Computed values

At the r2SCAN+U+rVV10 level, Cr2Ru2O11 [Pmmn] shows a crystallographic density Dx of 4.13 g/cm3, an E_hull (compound itself excluded from the hull) of 114 meV atom⁻¹ and a total density of states (TDOS) at EF of 0.07 per eV per atom. According to r²SCAN, YPO₄ [P2₁/c] has a total magnetic moment per atom of 0.00 μB/atom. At the a learned potential, on a structure that the potential relaxed and DFT didn't level, BeTaB [P6₃/mmc] shows a V_MLIP (MLIP-relaxed geometry, not DFT-relaxed) of 9.83 Å3/atom, an E_f (MLIP energy and geometry, not DFT-relaxed) of -0.698 eV per atom and an energy relative to competing phases from a machine-learning potential, on a geometry optimized with the potential but not with DFT of 21 meV atom⁻¹. At the HSEsol level, WRh₂O₆ [P4₂/mnm] shows a heat of formation of -1.51 eV per atom. At the r²SCAN level, TaInO₂ [Pm] shows a heat of formation of -2.11 eV per atom. According to r2SCAN+U, TiCu₂O₄ [C2/m] has a calculated bandgap energy of 1.38 eV. According to PBEsol, Ir₂CrTi [I4/mmm] has a heat of formation of -0.48 eV per atom. At the r2SCAN+rVV10 level, a (213̄0) slab of InBiO₂ [P6₃/mmc] shows a surface energy σ of 1.02 J m⁻². At the r2SCAN+rVV10 level, CrPdSe₃ [P3̄1m] shows a heat of formation of -0.50 eV per atom. At the r²SCAN level, GeF₄ [I4̄3m] shows a bulk elastic modulus of 10 GPa. At the r²SCAN level, Sc6Si [P21] shows a heat of formation of -0.25 eV per atom. According to r²SCAN, Fe₅B₂Sb [I4/mcm] has a bulk elastic modulus of 137 GPa. According to r2SCAN+U, CuZnV2O6 [C2] has an atomic volume of 10.8 Å3/atom. According to r2SCANh, AlMg₇Li₇P₈ [F4̄3m] has an atomic volume of 18.1 Å3/atom. According to r²SCAN, AlB3C3 [Pnma] has an atomic volume of 8.9 Å3/atom. According to r2SCAN+U, a (111) slab of perovskite Fe₄Cu₃BiO₁₂ (remark: may be polar) has a surface energy σ of 1.31 J m⁻². According to PBEsol, a (001) slab of ZnCoBaAs₂ [I4̄m2] has a vacuum work function of 1.48 eV. At the r²SCAN level, ScInF6 [R-3] shows a heat of formation of -3.53 eV per atom. At the diffusion Monte Carlo on cohesion (with LDA's fixed nodes) level, BeSrO₂ [I4̄2d] shows an E_coh (DMC) of 5.48 eV per atom. According to r²SCAN, Pd10In7 [Cm] has a crystallographic density Dx of 10.46 g/cm3, an E_hull (compound itself excluded from the hull) of 35 meV atom⁻¹, a cohesive energy per atom of 3.95 eV per atom and a total density of states (TDOS) at EF of 0.36 per eV per atom. At the PBEsol level, the (111) surface of NiPd2CuAu4 [P4/mmm] shows a surface energy σ of 1.49 J m⁻². At the r²SCAN level, Al₂Co₅Ca₃Si₅ [Pmm2] shows a crystallographic density Dx of 4.34 g/cm3, an E_hull (compound itself excluded from the hull) of 104 meV atom⁻¹, a cohesive energy per atom of 4.48 eV per atom and a total density of states (TDOS) at EF of 0.47 per eV per atom. At the r2SCAN+rVV10 level, RhW₃P₂ [I4̄m2] (spin polarisation off) shows a heat of formation of -0.39 eV per atom. According to r2SCAN+rVV10, Cs4VS4 [P42/nmc] has an atomic volume of 35.9 Å3/atom. According to r2SCAN+rVV10, Sn₇GaTl [P4̄3m] has an atomic volume of 32.6 Å3/atom. At the HSE06 level, Ga₂CuPN₄ [I4̄2m] shows a calculated minimum direct band gap of 3.17 eV and a calculated band-gap energy (incl. SOC) of 2.43 eV. According to r²SCAN, OsFe [P6̄m2] has a crystallographic density Dx of 15.67 g/cm3, a cohesive energy per atom of 6.24 eV per atom and a total density of states (TDOS) at EF of 0.734 per eV per atom. At the r2SCAN+U+rVV10 level, Sc₂NiSbO₆ [R3] shows a crystallographic density Dx of 4.96 g/cm3 and an E_hull (compound itself excluded from the hull) of 46 meV atom⁻¹. At the r2SCAN+U level, Mg₃V₄P₆O₂₄ [P1̄] shows a total magnetic moment per atom of 0.00 μB/atom. At the r²SCAN level, Tl₄Pd₁₁NiH₃ [Pmmm] shows an E_hull (compound itself excluded from the hull) of 37 meV atom⁻¹ and a total density of states (TDOS) at EF of 0.19 per eV per atom. According to r²SCAN, Y4GaN5 [Cmc21] has a heat of formation of -1.62 eV per atom. According to r²SCAN, NiGe₆ [P2₁] has a calculated bandgap energy of 0.00 eV.